DFT results

crystal & space group & case & theory & remark & result \\
\hline
RuGa3 & P42/mnm, no. 136 & - & r2SCAN meta-GGA & - & Ru phonon band center 213 1/cm; Ga phonon band center 156 1/cm \\
ordered GaSb0.75As0.25 & P-43m, no. 215 & at 600 K & r2SCAN+rVV10 & - & heat-carrier mean free path (median) 130 nm; median v_g of heat-carrying phonons 2.3 km s⁻¹; median lifetime of the phonons responsible for heat conduction 54 ps \\
SrSnSiO5 & C2/c, no. 15 & - & HSE06 hybrid DFT & - & high-frequency dielectric constant ε_∞ 3.12; refr. index 1.77; refractive index anisotropy (Δn) 0.045; sub-bandgap reflectance 0.077; electronic dipole polarizability 10.2 Å³ per formula unit \\
ordered Sn0.75Ge0.25S & Pm, no. 6 & at 600 K & r2SCAN+rVV10 & - & phonon thermal conductivity 1.1 W/m-K; isotope-pure lattice thermal conductivity (LTC) 1.2 W/m-K; lattice thermal conductivity κ_L for 100 nm grains 0.99 W/m-K; phonon thermal diffusivity 0.66 mm²/s; constant-volume heat capacity 1.73 MJ/(m³ K); anharmonic phonon linewidth as a percentage of phonon frequency (weighted by heat capacity) 4.9 \\
Sr2RuH6 & Fm-3m & electrons & r2SCAN+SOC & - & absolute Seebeck coefficient S(T = 900 K) at doping level N = 1e+18 cm⁻³ -700 μV K⁻¹; absolute Seebeck coefficient S(T = 900 K) at doping level N = 1e+19 cm⁻³ -502 μV K⁻¹; absolute Seebeck coefficient S(T = 900 K) at doping level N = 1e+20 cm⁻³ -306 μV K⁻¹; absolute Seebeck coefficient S(T = 900 K) at doping level N = 1e+21 cm⁻³ -132 μV K⁻¹ \\
MoOF3 & Cm & - & r2SCAN+U+rVV10 and HSE06 & - & maximum longitudinal piezoelectric coefficient e_33* 5.50 C/m²; maximum longitudinal piezoelectric coefficient d_33* 28.7 pC/N; highest shear-mode piezoelectric charge coefficient 30.8 pC/N; absolute value of the hydrostatic piezoelectric modulus d_h 15.2 pC/N; highest longitudinal piezoelectric coefficient g 72.3 mV m/N; maximum k_t² 39.1 % \\
Zn2SnSiAs4 & I-42m & holes & r2SCAN+SOC & The undoped crystal's own electrons and holes change the coefficient by 10 μV/K or more up to 10¹⁹ per cm³ at 600 K and up to 10¹⁹ at 900 K, and the second set's often at heavier doping and lower temperature too. Those values, of which some even have their sign reversed, hang on the gap, and on giving electrons and holes the same relaxation time. r2SCAN usually makes a gap too narrow. HSE06 gives these bands a gap of 0.69 eV & absolute Seebeck coefficient S(T = 300 K) at doping level N = 1e+18 cm⁻³ 391 μV K⁻¹; absolute Seebeck coefficient S(T = 300 K) at doping level N = 1e+19 cm⁻³ 230 μV K⁻¹; absolute Seebeck coefficient S(T = 300 K) at doping level N = 1e+20 cm⁻³ 107 μV K⁻¹; absolute Seebeck coefficient S(T = 300 K) at doping level N = 1e+21 cm⁻³ 41 μV K⁻¹ \\
Ag2HgSiS4 & I-42m & - & HSE06+SOC & - & intrinsic electrical conductivity divided by the relaxation time at 900 K 0.00060 ×10¹⁸ per Ω m s \\